- cubic AgF6P (Fm-3m), positive charge carriers (holes): r²SCAN with spin–orbit coupling (remark: The holes are so heavy that they may hop rather than move in bands, which the calculation assumes) S (900 K, doping 1e+18 cm⁻³) 884 μV K⁻¹, S (900 K, doping 1e+19 cm⁻³) 686 μV K⁻¹, S (900 K, doping 1e+20 cm⁻³) 487 μV K⁻¹, S (900 K, doping 1e+21 cm⁻³) 287 μV K⁻¹
- monoclinic Bi3In5S12 (C2/m), positive charge carriers (holes): HSE06 with spin–orbit coupling S (300 K, doping 1e+18 cm⁻³) 613 μV K⁻¹, S (300 K, doping 1e+19 cm⁻³) 416 μV K⁻¹, S (300 K, doping 1e+20 cm⁻³) 227 μV K⁻¹, S (300 K, doping 1e+21 cm⁻³) 56 μV K⁻¹